Crystal & System & Method & Remark & Result \\
\hline
missing O atom with 2 F atoms added, near the boundary of amorphous HfO2 on amorphous In2O3 & at a depth of 1.3 Å in amorphous In2O3 from interface 1 & HISS & one site in one model; a nearby site is lower; a lower state of another sort isn't counted; a lower structure may be missing; not checked against measurements & energy change on passivation, atoms exchanged with F2 molecules, Fermi level at midgap of amorphous In2O3 (negative if exothermic) -4.54 eV; reaction energy of defect + 2 HF → passivated defect + H2 (negative if exothermic), Fermi level at mid-gap of amorphous In2O3 1.55 eV \\
a Si dangling bond (backed by two Si and one O) with added F near the interface of La-doped HfO2/SiO2 on Si(001) & 0.4 Å into the Si from interface 4, the lower (001) face of Si against SiO2 & HISS & one site in one model; the site was built around H, so may be tight; a lower structure may be missing; not checked against measurements & ΔE_pass (molecular F2 reference, E_F at Si midgap, negative if exothermic) -5.67 eV; E(products) − E(reactants) for passivation by HF yielding 1/2 H2, with ε_F at silicon midgap -2.63 eV \\
missing O atom with 2 F atoms added, near the boundary of amorphous Al2O3 on amorphous SiO2 & at a depth of 0.6 Å in amorphous Al2O3 from interface 1 & HSE06 & one site in one model; not checked against measurements & energy change on passivation, atoms exchanged with F2 molecules, Fermi level at midgap of amorphous Al2O3 (negative if exothermic) -8.75 eV; reaction energy of defect + 2 HF → passivated defect + H2 (negative if exothermic), Fermi level at mid-gap of amorphous Al2O3 -2.94 eV \\
nitrided SiO2 on Si(001) & Si dangling bond (backed by three Si, a model of the Pb1 centre) with added F near the interface, 0.6 Å on the silicon side of interface no. 2 & r2SCAN & one site in one model; the site was built around H, so may be tight; a lower structure may be missing; not checked against measurements & ΔE_pass (molecular F2 reference, E_F at Si midgap, negative if exothermic) -4.96 eV; E(products) − E(reactants) for passivation by HF yielding 1/2 H2, with ε_F at silicon midgap -2.14 eV \\
near-interface O vacancy with 2 incorporated F atoms in an amorphous Al2O3/bixbyite In2O3(001) stack & distance to interface 1: 0.0 Å, bixbyite In2O3 side & r2SCAN & one site in one model; not checked against measurements & passivation energy E_pass relative to F2 molecules at E_F = E_VBM + E_g/2 of bixbyite In2O3 (< 0 if exothermic) -7.74 eV; passivation reaction energy (negative if exothermic) from 2 HF, releasing H2 (Fermi level at mid-gap of bixbyite In2O3) -2.11 eV \\
near-interface N_O with added F in a-SiO2/a-InGaZnO4 (model 2) & at a depth of 1.5 Å in amorphous InGaZnO4 from interface 1 & HISS & one site in one model; includes a wider rearrangement of the stack; not checked against measurements & energy change on passivation, atoms exchanged with F2 molecules, Fermi level at midgap of amorphous InGaZnO4 (negative if exothermic) -2.70 eV; DFT reaction energy of HF passivation with 1/2 H2 by-product, E_F at mid-gap in amorphous InGaZnO4 (negative values exothermic) 0.34 eV \\
near-interface O vacancy with incorporated F in the Si4O5N2/Si(001) stack & at a depth of 0.3 Å in amorphous Si4O5N2 from interface 1 & HISS & one site in one model; not checked against measurements & ΔE_pass (molecular F2 reference, E_F at Si midgap, negative if exothermic) -3.95 eV; E(products) − E(reactants) for passivation by HF yielding 1/2 H2, with ε_F at silicon midgap -0.91 eV \\
missing O atom with 2 F atoms added, near the boundary of amorphous Al2O3 on amorphous InGaZn4O7 & at a depth of 0.4 Å in amorphous Al2O3 from interface 2 & r2SCAN & one site in one model; a nearby site is lower; a lower state of another sort isn't counted; includes a wider rearrangement of the stack; an unsure charge correction; a lower structure may be missing; not checked against measurements & energy change on passivation, atoms exchanged with F2 molecules, Fermi level at midgap of amorphous InGaZn4O7 (negative if exothermic) -6.73 eV; reaction energy of defect + 2 HF → passivated defect + H2 (negative if exothermic), Fermi level at mid-gap of amorphous InGaZn4O7 -1.10 eV \\
tin substituting for gallium together with added fluorine near the amorphous Al2O3/amorphous InGaZnO4 interface & at a depth of 0.6 Å in amorphous InGaZnO4 from interface 1 & r2SCAN & one site in one model; not checked against measurements & energy change on passivation, atoms exchanged with F2 molecules, Fermi level at midgap of amorphous InGaZnO4 (negative if exothermic) -1.15 eV; DFT reaction energy of HF passivation with 1/2 H2 by-product, E_F at mid-gap in amorphous InGaZnO4 (negative values exothermic) 1.66 eV \\
O vacancy with added F near the interface of SiO2 on Si0.75Ge0.25(001) strained to Si & at a depth of 1.8 Å in amorphous SiO2 from interface 1 & HISS & one site in one model; its depth differs with its charge; not checked against measurements & passivation energy ΔE_pass w.r.t. molecular F2 at E_F − E_VBM = E_g/2 in Si0.75Ge0.25 (< 0 if exothermic) -4.04 eV; passivation reaction energy (negative if exothermic) from HF, releasing 1/2 H2 (Fermi level at mid-gap of Si0.75Ge0.25) -1.00 eV \\
a Si dangling bond (backed by three C) with added F near the interface of SiO2 on the polar faces of 4H-SiC (model 3) & 0.7 Å into the 4H-SiC from interface 1, the Si face, (0001), of 4H-SiC against SiO2 & r2SCAN & one site in one model; the site was built around H, so may be tight; a lower structure may be missing; not checked against measurements & energy of the passivation reaction with atoms taken from or returned to F2 molecules, for a Fermi level in the middle of the 4H-SiC band gap (negative when exothermic) -5.80 eV; passivation reaction energy (negative if exothermic) from HF, releasing 1/2 H2 (Fermi level at mid-gap of 4H-SiC) -2.98 eV \\
an O vacancy with added F near the interface of amorphous HfO2 on amorphous InGa3Zn2O8 & 0.7 Å into the amorphous InGa3Zn2O8 from interface 2 & HISS & one site in one model; a lower structure may be missing; not checked against measurements & energy change on passivation, atoms exchanged with F2 molecules, Fermi level at midgap of amorphous InGa3Zn2O8 (negative if exothermic) -3.05 eV; DFT reaction energy of HF passivation with 1/2 H2 by-product, E_F at mid-gap in amorphous InGa3Zn2O8 (negative values exothermic) 0.00 eV \\